DFT results

| Compound | Case | Method | Result |
|---|---|---|---|
| HCOO adsorbed on Rh(211) precovered with 1.7 (EtCp) per nm² | 1.78 nm² cell | rev-vdW-DF2 | Bader charge on the adsorbate (net) -0.60 e; change in work function due to adsorption 0.02 eV; highest harmonic vibrational frequency of the adsorbate 2911 cm-1 |
| cyclic adsorbate cyclo[CCHCH(O)CHCH] on an Ir(100) slab | - | rev-vdW-DF2 | Bader charge on the adsorbate (net) -0.77 e; ΔΦ (after minus before adsorption) at one adsorbate per 1.19 nm² -0.77 eV; highest harmonic vibrational frequency of the adsorbate 3070 cm-1 |